Task: estimate the SevenNet-l3i5 (machine-learned potential) result for a neutral Co-on-Ta antisite in cubic TaCo7 (Fm-3m, No. 225) (32-atom supercell, Ta-rich conditions).
Answer: formation energy 0.16 eV

Task: estimate the r2SCAN+SOC result for Pb replacing Al (site 2 of 5) in tetragonal MgLa2Al7 (P-4m2, No. 115) (1-in-28 replacement).
Answer: energy of substitution 0.95 eV